compound	symmetry	case	method	remark	result
monoclinic LiAuS<sub>2</sub>	C2/m	(1 0 0) facet, slab thickness = 16.8 Å	r²SCAN	-	γ<sub>surf</sub> 0.23 J m-2
double perovskite Ca<sub>2</sub>FeReO<sub>6</sub>	-	(0 1 0) facet, slab thickness = 5.5 Å	DFT-LDA	-	E<sub>vac</sub> − E<sub>CBM</sub> 4.54 eV
rhombohedral Hf<sub>2</sub>TiVN<sub>4</sub>	R-3m	-	HSE	-	density of electronic states g(E) within roughly 0.2 eV on either side of the Fermi level 0.374 states/eV per atom
hexagonal RbNiBr<sub>3</sub> (rubidium nickel tribromide)	P6<sub>3</sub>/mmc	(10-10) facet, slab thickness = 18.8 Å	HSE	not the ground state	ionization energy 6.20 eV
monoclinic OsSbTe	P2<sub>1</sub>/c	-	r2SCAN+SOC	doubtful: it includes the strain energy of another functional's geometry	E<sub>f</sub> -0.11 eV/atom
rhombohedral Mg<sub>2</sub>Rh<sub>3</sub>Ge<sub>2</sub>	R-3m	neutral Ge-on-Rh antisite defect (14-fold site), calculated in a cell of 28 atoms	PBEsol+DMFT	-	maximum long-time d-shell magnetic moment in the paramagnetic phase 0.043 Bohr magnetons; largest equal-time local magnetic moment of any d shell 1.145 Bohr magnetons
rhombohedral YGaSe<sub>2</sub>	R-3m	-	BEEF-vdW	-	theoretical smallest direct gap 1.613 eV
tetragonal La<sub>2</sub>Cu<sub>3</sub>GaGe<sub>4</sub>	P-4m2	In-on-Ge substitution (site 1 of 3), 1/16 substitution	SOGGA	doubtful: it includes the strain energy of another functional's geometry	substitutional energy 0.55 eV